DFT results

| Formula | Symmetry | Case | Theory | Remark | Result |
|---|---|---|---|---|---|
| anatase polymorph of TiO$_2$ with substitution of 1 Ti by Zn and 2 O by F in every 16 formula units | - | space group P$\bar{4}$m2, lowest-energy configuration sampled, fully relaxed at zero pressure, a ≤ b in the parent anatase frame, single domain, strain held fixed, 0 K | r2SCAN+rVV10 with PBEsol's Born charges and ε∞ | this method missed its lab check | ΔD/(ε$_0$ ΔE) along b between E = ±1 MV/cm 53.2; ΔP$_b$ from 0 to 1 MV/cm (E ∥ b) 4.62 μC cm⁻²; volumetric capacitive energy density at 1 MV cm⁻¹ along b 2.31 J/cm³ |
| TaN | P-6m2 | Sn migration by the interstitial mechanism | optB86b-vdW on r2SCAN geometries | not checked against measurements | energy cost of the true interstitial over the most stable form, where it replaces a host atom on its site 1.92 eV |
| cubic diamond (C) | - | complex formed by a substitutional oxygen atom and a substitutional beryllium atom, net spin moment: 0 μB for charge 0, 1 μB for charge -1 | DD-r2SCAN | such values missed their lab check | relaxation energy in charge state 0, from the equilibrium geometry of charge state -1 0.71 eV; dimensionless Huang–Rhys coupling constant S for the defect relaxing in charge state 0 from its charge -1 geometry 11; energy of the effective phonon mode at charge 0, 1D configuration coordinate for the 0/-1 transition 67 meV; relaxation energy in charge state -1, from the equilibrium geometry of charge state 0 1.43 eV; dimensionless Huang–Rhys coupling constant S for the defect relaxing in charge state -1 from its charge 0 geometry 17; energy of the effective phonon mode at charge -1, 1D configuration coordinate for the 0/-1 transition 84 meV |
| cubic Dy$_2$O$_3$ | - | platinum at an interstitial site | r²SCAN | - | Q$_{Bader}$(Pt), q = +4 1.28 e; Q$_{Bader}$(Pt), q = +3 0.92 e; Q$_{Bader}$(Pt), q = +2 0.62 e; Q$_{Bader}$(Pt), q = 0 -0.22 e; Q$_{Bader}$(Pt), q = -2 -1.22 e |
| reaction MoCp2Cl2* → Mo(cyclo[CCHCHCHCH])CpCl2* + H* on Mo(110) precovered with 11.4 Si per nm² | - | A = 1.75 nm² | harmonic transition-state theory on optB88-vdW//rev-vdW-DF2 | the same calculation in rev-vdW-DF2 missed its lab check on clean surfaces' barriers; the surface itself rearranges; may be too fast, as any rise to the separated fragments isn't counted | log10 k$_{fwd}$ (s⁻¹) at 200 °C 3.4; log10 k$_{fwd}$ (s⁻¹) at 300 °C 5.0; log10 k$_{fwd}$ (s⁻¹) at 400 °C 6.2; log10 of the reactive uptake coefficient per gas-surface collision at T = 300 °C -2.4 |
| an O dangling bond (backed by one Si) with F in place of the O near the interface of SiO2 on Si(001) (model 2) | - | 3.8 Å into the amorphous SiO2 from interface 2 | HSE | one site in one model; its depth differs with its charge; not checked against measurements | passivation energy relative to molecular F$_2$ and O$_2$, E$_F$ at Si mid-gap, negative when exothermic -2.90 eV |
| aqueous conversion of [WO2(C2HO4)(C2O4)(OH)]²⁻ (distorted octahedral, singlet, ligand bound by 3 carboxyl O, protonated at carboxyl O) to [WO2(C2O4)2]²⁻ (octahedral, singlet, ligand bound by 4 carboxyl O) | - | balanced by liquid water; ligand, in any protonation state: oxalate | r2SCAN-D4/SMD//B3LYP-D4 with no outer waters | not checked against measurements | ΔG° at 25 °C -16.0 kJ mol⁻¹ |
| NbN | P$\bar{6}$m2 | additional atom of tin, N-site kick-out, with the displaced N kept in the cell | r²SCAN | - | Sn Bader charge -0.10 e; local magnetic moment on Sn 0 μ_B; V$_{rel}$ 30.2 Å^3; nearest Sn–N separation 2.01 Å; nearest Sn–Nb separation 2.47 Å |
| beta-Ga$_2$O$_3$ | - | gallium-site gold, 6-fold O-coordinated Ga site, mean distance 2.00 Å, total magnetic moment 1 μB for q = +1 and 0 μB for q = 0 | HISS | the host also self-traps holes; such values missed their lab check | vertical optical emission energy, defect to valence band, charge 0 before capture 1.21 eV; vertical absorption energy for exciting a valence band electron to the defect at charge +1 3.78 eV |
| HF-modified H:Si$_{0.5}$Ge$_{0.5}$(100)-(2×1) (4.9 added HF/nm², originally one H per dimer atom) | - | recoil ejection of SiF3 from the surface, center-of-mass impulse on SiF$_3$ along the outward normal, with its Si atom 1.44 Å below the highest atom and 1 Si-Ge bond to the substrate, cell area 1.22 nm², T = 0 K | HSE06 on r2SCAN geometries | not checked against measurements | frozen-fragment dissociation energy for loss of neutral SiF$_3$ 3.19 eV |
| hydroxyl-covered α-Al$_2$O$_3$(1$\bar{1}$02) bearing 4.1 bridging and 4.1 terminal OH per nm² | - | C atom (bonded to 3 H and C; 1.6 Å above the adsorbate-free surface's top heavy atom) of intact adsorbed acetylacetone (enol), areal coverage of 0.82 per square nanometer | PBEsol ΔSCF on r2SCAN+rVV10 geometries | not checked against measurements; at best metastable, as a reacted form is lower | C 1s core-level shift (CLS) referenced to the C atom bonded to 3 H and one C, 1.49 Å from the adjacent heavy atom, in an isolated acetylacetone molecule -1.14 eV |
| a-InZnO (In:Zn = 5:1) | - | Zn atom (bonded to 5 O at 2.00 to 2.32 Å), quenched sample no. 7, free of defects | r²SCAN | such values missed their lab check; a learned potential made the glass | nuclear quadrupole coupling constant C_Q of ⁶⁷Zn 24.5 MHz; EFG asymmetry parameter η 0.53 |
| HfSiO4 | I41/amd | P on Si's site next to P on Si's site, charge 0 | r²SCAN | - | Bader charge on a single O atom at 3.2 Å from the defect centre -1.46 e; Bader charge on a single Si atom at 3.5 Å from the defect centre 3.14 e; Bader charge on a single Hf atom at 3.6 Å from the defect centre 2.71 e; Bader charge on a single O atom at 3.7 Å from the defect centre -1.44 e; Bader charge on a single Hf atom at 3.9 Å from the defect centre 2.69 e; mean QTAIM charge q(O) of 2 atoms 4.0 Å from the centre of the defect -1.48 e |
| Nb2N | P-31m | interstitial Cl, another low site, Cl next to 6 Nb and 1 N, host N displaced off the lattice sites, 2.07 Å from the nearest ideal Nb site | RPBE on rescaled r2SCAN geometries | not checked against measurements; the lowest interstitial has a host atom off its site, which may take a high barrier to reach | relative energy E$_{rel}$ with respect to the site most favoured by r2SCAN (Cl with 6 Nb and 1 N neighbours, host N pushed off its lattice site, no zero-point correction) 0.06 eV |
| single Nb adatom on clean MgO(100) | - | - | transition-state theory on rev-vdW-DF2 with r2SCAN+rVV10's prefactor | the same calculation in r2SCAN+rVV10 missed its lab check on barriers | hopping rate per path in the easiest direction at 25 °C 62 s⁻¹; hopping rate per path in the easiest direction at 100 °C 6700 s⁻¹; hopping rate per path in the easiest direction at 250 °C 1.4e+06 s⁻¹; hopping rate per path in the easiest direction at 400 °C 2.6e+07 s⁻¹ |
| clean Cu(111) | - | surface Cu atom (bonded to 9 Cu, and to B and Cl of the adsorbate; 0.1 Å above the adsorbate-free surface's top heavy atom) beside the adsorbed product of the step BCl3 → BCl2* + Cl*, areal coverage of 1.14 per square nanometer | PBEsol ΔSCF on r2SCAN+rVV10 geometries | its lab check passed, but had no case like this; the product may have lower forms | Cu 2p3/2 BE (vs. E$_F$, one-point calibration to experiment) 932.70 eV; ΔE$_B$(Cu 2p3/2) relative to the substrate line -0.11 eV |
| GaN | - | complex formed by gallium-site beryllium and gallium-site boron, charge 0, spin 1/2, about Cs symmetry, nucleus: Ga with 4 N at 1.94 to 1.98 Å, 4.02 Å from the atom with the most spin, mean of 2 alike | DD-PBE0 on HSE06 geometries | - | ⁶⁹Ga quadrupolar coupling constant C$_Q$ -8.59 MHz; spin-up minus spin-down electron count in the atom's Voronoi cell 0.005 electrons |
| baddeleyite-type HfO$_2$ | - | hafnium-site palladium, charge -1, spin 1/2, about C1 symmetry, nucleus: Hf with 7 O at 1.99 to 2.30 Å, 3.92 Å from the atom with the most spin | HSE | hardly checked against measurements for such a metal; the isotropic part lacks core polarization | ¹⁷⁷Hf principal hyperfine coupling constant (smallest in magnitude) 7.56 MHz; ¹⁷⁷Hf principal hyperfine coupling constant (middle by magnitude) 8.04 MHz; largest-magnitude principal value of the ¹⁷⁷Hf hyperfine tensor 11.2 MHz |
| a rearranged form of hydroxylated tetragonal SrTiO3(001), SrO-ended, with OH that bridge two Sr and lattice OH, after replacing 6.6 OH per nm² by Br | - | 1.21 nm² cell | r2SCAN+rVV10 | a rebuilt layer, which a real surface needn't reach | broken backbonds per supercell 8 |
| a-InGaO (In:Ga = 2:1) | - | metal with a share of the trapped electrons at an O vacancy holding one H (charge -1; with two electrons trapped on metals) | HSE06 on r2SCAN geometries | such values missed their lab check, which had only other elements; a learned potential made the glass; most sites may ionize in a larger cell; some sites aren't minima in HSE06; some sites include a lasting rearrangement of the glass; most sites are probably less stable than at charge +1 | ¹¹⁵In NMR quadrupolar coupling magnitude abs(C_Q), averaged over the 13 sites with 4 In–O bonds each 240 MHz; ¹¹⁵In NMR quadrupolar coupling magnitude abs(C_Q), averaged over the 4 sites with 5 In–O bonds each 289 MHz |
| TiSi$_2$ | Cmcm | nitrogen at an interstitial site, p(NH$_3$) = p(H$_2$) = 1 bar, assuming no compound formation | r²SCAN | not checked against measurements | log₁₀ c$_{eq}$ (dissolved N atoms per host atom, T = 100 °C) -23.6; log₁₀ c$_{eq}$ (dissolved N atoms per host atom, T = 400 °C) -12.8; log₁₀ c$_{eq}$ (dissolved N atoms per host atom, T = 800 °C) -7.6 |
| gas-phase protolysis Hf(N(CH3)2)3Cp + CH3OH → Hf(N(CH3)2)2(CH3O)Cp + HN(CH3)2 | - | - | transition-state theory with Eckart tunneling on ωB97M-V//ωB97X-D3(BJ) | this method missed its lab check on rates; a lower saddle may exist; overstated, as the saddle lies below the reactants | log₁₀ of the rate coefficient in cm³ molecule⁻¹ s⁻¹ at 100 °C in the high-pressure limit -13.0; log₁₀ of the rate coefficient in cm³ molecule⁻¹ s⁻¹ at 200 °C in the high-pressure limit -13.6; log₁₀ of the rate coefficient in cm³ molecule⁻¹ s⁻¹ at 300 °C in the high-pressure limit -13.9; log₁₀ of the rate coefficient in cm³ molecule⁻¹ s⁻¹ at 400 °C in the high-pressure limit -14.1 |
| the gas-phase ligand exchange Mo(CH2CHCH2)4 + SiH2Cl2 → Mo(CH2CHCH2)3Cl + SiH2ClCH2CHCH2 | - | - | PBE0-D3(BJ)//ωB97X-D3(BJ) | not checked against measurements; part of the path wasn't followed, so the barrier may be higher | Δ‡H at 298 K (singlet PES, referenced to separated reactants) 106.2 kJ mol⁻¹ |
| Al(C$_2$H$_5$)F$_2$ adsorbed on the Al/Ru-terminated RuAl(110) surface | - | - | rev-vdW-DF2 | this method missed its lab check | chemisorption or physisorption energy (negative if bound) -1.84 eV; formation energy relative to Al(s), CH$_4$(g), HF(g) and H$_2$(g) -3.10 eV |